DFT results

We ran WC on Sc<sub>3</sub>TiO<sub>6</sub> [P-62m] (lattice parameters set to Y<sub>3</sub>TiO<sub>6</sub> values) and found that its net magnetic moment μ is 0.04 μB per atom.